Simulation summary

## α-SnSe (space group Pnma)
rVV10 results
VRH shear modulus G: 15.23 GPa
VRH Young's modulus: 38.81 GPa
Poisson's ratio from the Hill-averaged bulk and shear moduli: 0.274
experiment: shear modulus 16 GPa (α), Young's modulus 39 GPa (α), Poisson's ratio 0.22 (α)

## orthorhombic BAl₂PAs₂ (space group No. 44)
PET-OMAD-S (machine-learned potential) results
VRH shear modulus G: 50.51 GPa
VRH Young's modulus: 127.1 GPa
Poisson's ratio from the Hill-averaged bulk and shear moduli: 0.259
hardness (Vickers, empirical estimate): 7.626 GPa
longitudinal wave velocity of the polycrystalline aggregate: 6.514 km/s
polycrystalline transverse sound velocity: 3.717 km/s